Computed values

r2SCAN gives ordered K₀.₅Li₀.₅N₃ (I222, #23) a theoretical density of 1.82 g/cc, an energy relative to competing phases of 67 meV atom⁻¹ and a cohesive energy per atom of 4.03 eV atom⁻¹.
r2SCAN gives chalcopyrite InLiS₂ (I4̄2d, #122) a theoretical density of 3.38 g/cc, an energy relative to competing phases of -62 meV atom⁻¹ and a cohesive energy per atom of 3.60 eV atom⁻¹. When InLiS2 (Pna21) is measured, the density is 3.52 g/cm³ (single crystal, as-grown, yellowish).
r2SCAN predicts that Ti₃Sb (Cmme, #67) has a formation energy per atom of -0.4 eV atom⁻¹.
r²SCAN+rVV10 gives MgCuP (Pnma) an electron effective mass for density of states calculations of 0.56 m_0, a minimum directional electron effective mass of 0.27 m_0, an electron effective mass in the heaviest direction of 0.41 m_0, an energy separation to the next conduction band at the CBM of 1.48 eV, a density of states effective mass of holes mdh of 1.08 m_0 and a minimum eigenvalue of the hole effective-mass tensor of 0.14 m_0.
r²SCAN+rVV10, for the best-conducting or the mean polarisation predicts that TaInS₂ (P6̄m2, #187) has an energy ħω_pl of the lowest plasma resonance (highest-conductivity or mean polarisation) of 19.90 eV.
PBEsol, for the best-conducting or the mean polarisation predicts that AlScGe (Cmcm, #63) (wavelength: 250, thickness: 10) (remark: above a zero of ε1 at 0.67 eV that is too damped to count) has an energy ħω_pl of the lowest plasma resonance (highest-conductivity or mean polarisation) of 15.75 eV.
r2SCAN gives Mo₂LaTlO₈ (P4/nnc, #126) a theoretical density of 5.65 g/cc, an energy relative to competing phases of -21 meV atom⁻¹ and a cohesive energy per atom of 5.78 eV atom⁻¹.
the Wannier-Mott model (on r²SCAN's masses and permittivity) predicts that Cd₃CaO₄ (Pm3̄m, #221) has an exciton Bohr radius (Wannier-Mott model) of 19.3 Å and an exciton binding energy in the hydrogenic Wannier model of 0.072 eV.
PBEsol, from the Fermi surface gives WNaO₃ (Pm3̄m, #221) a ⟨ωp⟩ of 5.41 eV.
PBEsol predicts that Ag₃Mg₁₄Ca₂ (R3̄m, #166) has a formation energy per atom of -0.1 eV atom⁻¹.
PBE predicts that ThCoIn5 (P4/mmm) has a theoretical density of 8.66 g/cc, an energy relative to competing phases of 4 meV atom⁻¹, a cohesive energy per atom of 3.47 eV atom⁻¹ and an electronic DOS g(EF) of 0.67 per eV per atom.
r2SCAN predicts that AlK₄Ge (P4/nmm, #129) has a formation energy per atom of -0.1 eV atom⁻¹.